amorphous multicomponent oxide with In, Ga and Zn cations in a mole ratio of 10:1:1, Zn atom (bonded to 4 O; 3.66 Å from the defect) at interstitial H (charge +1; as a hydroxyl; nearest metals Zn at 2.2 Å, In at 2.5 Å, In at 2.6 Å, In at 2.7 Å and In at 2.9 Å) by DFT (r2SCAN) (remark: not checked against measurements; a learned potential made the glass; without the cell's charged background, about 0.2 eV higher per unit of positive charge; with the core hole its sign may differ) -> initial-state chemical shift of the Zn 1s binding energy from its mean in the defect-free film 0.10 eV, ΔEB(Zn 1s, initial state) with respect to the same site in the defect-free cell 0.05 eV
glassy InGaZnO4, Zn atom (bonded to 4 O; 2.46 Å from the defect) at interstitial H (charge -1; as H on metal; nearest metals Zn at 1.7 Å, Zn at 1.8 Å, In at 2.2 Å, Zn at 2.5 Å and In at 3.2 Å) by DFT (r2SCAN) (remark: not checked against measurements; a learned potential made the glass; usually not the lowest form at this charge; without the cell's charged background, about 0.2 eV higher per unit of positive charge; with the core hole its sign may differ) -> initial-state chemical shift of the Zn 1s binding energy from its mean in the defect-free film 0.21 eV, ΔEB(Zn 1s, initial state) with respect to the same site in the defect-free cell 0.01 eV
amorphous multicomponent oxide with In, Ga and Zn cations in a mole ratio of 4:2:3, Zn atom (bonded to 4 O; 2.67 Å from the defect) at an O vacancy (charge 0; the missing O was bonded to 2 In and 1 Ga; nearest metals Ga at 1.4 Å, In at 1.8 Å, In at 2.3 Å, Zn at 2.7 Å and Zn at 3.4 Å) by DFT (r2SCAN) (remark: not checked against measurements; a learned potential made the glass; with the core hole its sign may differ) -> initial-state chemical shift of the Zn 1s binding energy from its mean in the defect-free film -0.19 eV, ΔEB(Zn 1s, initial state) with respect to the same site in the defect-free cell 0.10 eV
amorphous multicomponent oxide with In, Ga and Zn cations in a mole ratio of 1:1:2, Zn atom (bonded to 4 O and 1 H; to 4 O without the defect; 1.93 Å from the defect) at interstitial H (charge -1; as H on metal; nearest metals Ga at 1.6 Å, Zn at 1.9 Å, Zn at 2.3 Å, In at 3.0 Å and Zn at 3.2 Å) by DFT (r2SCAN) (remark: not checked against measurements; a learned potential made the glass; usually not the lowest form at this charge; includes a lasting rearrangement of the glass; without the cell's charged background, about 0.2 eV higher per unit of positive charge; with the core hole its sign may differ) -> initial-state chemical shift of the Zn 1s binding energy from its mean in the defect-free film 0.49 eV, ΔEB(Zn 1s, initial state) with respect to the same site in the defect-free cell 0.13 eV
gallium zinc oxide (amorphous, 1 Ga per 5 Zn), Zn atom (bonded to 3 O; 1.90 Å from the defect) at an O vacancy (charge 0; the missing O was bonded to 4 Zn; nearest metals Zn at 1.4 Å, Zn at 1.9 Å, Zn at 1.9 Å, Ga at 3.3 Å and Zn at 3.5 Å) by DFT (r2SCAN) (remark: not checked against measurements; a learned potential made the glass; with the core hole its sign may differ) -> initial-state chemical shift of the Zn 1s binding energy from its mean in the defect-free film 0.56 eV, ΔEB(Zn 1s, initial state) with respect to the same site in the defect-free cell 0.01 eV
indium zinc oxide (amorphous, 1 In per 3 Zn), Zn atom (with a share of the trapped electrons; neighbours O at 1.96, 2.00 and 2.15 Å; nearest metal Zn at 2.60 Å; 1.76 Å from the defect) at an O vacancy holding one H (charge -1; as H on metal; the missing O was bonded to 1 In and 3 Zn; nearest metals Zn at 1.5 Å, Zn at 1.8 Å, In at 2.0 Å, Zn at 2.5 Å and Zn at 3.1 Å) by DFT (r2SCAN) (remark: not checked against measurements; a learned potential made the glass; it may ionize in a larger cell; metals trap two of the electrons, and in HSE06 such forms are almost never as stable as charge +1; without the cell's charged background, about 0.2 eV higher per unit of positive charge; with the core hole its sign may differ) -> initial-state chemical shift of the Zn 1s binding energy from its mean in the defect-free film 1.07 eV, ΔEB(Zn 1s, initial state) with respect to the same site in the defect-free cell 0.78 eV
amorphous multicomponent oxide with In, Ga and Zn cations in a mole ratio of 1:3:2, Zn atom (bonded to 4 O; 3.50 Å from the defect) (the higher in shift of 2 such) at an O vacancy holding one H (charge -1; as H on metal; the missing O was bonded to 3 Ga; nearest metals Ga at 1.4 Å, In at 2.1 Å, Zn at 2.4 Å, Ga at 3.3 Å and Ga at 3.4 Å) by DFT (r2SCAN) (remark: not checked against measurements; a learned potential made the glass; metals trap two of the electrons, and in HSE06 such forms are almost never as stable as charge +1; without the cell's charged background, about 0.2 eV higher per unit of positive charge; with the core hole its sign may differ) -> initial-state chemical shift of the Zn 1s binding energy from its mean in the defect-free film 0.53 eV, ΔEB(Zn 1s, initial state) with respect to the same site in the defect-free cell 0.04 eV
amorphous multicomponent oxide with In, Ga and Zn cations in a mole ratio of 5:1:6, Zn atom (bonded to 4 O; 3.70 Å from the defect) at an O vacancy (charge 0; the missing O was bonded to 2 In and 2 Zn; nearest metals In at 1.4 Å, Zn at 2.2 Å, Zn at 2.6 Å, Zn at 2.6 Å and In at 2.7 Å) by DFT (r2SCAN) (remark: not checked against measurements; a learned potential made the glass; with the core hole its sign may differ) -> initial-state chemical shift of the Zn 1s binding energy from its mean in the defect-free film 0.31 eV, ΔEB(Zn 1s, initial state) with respect to the same site in the defect-free cell 0.10 eV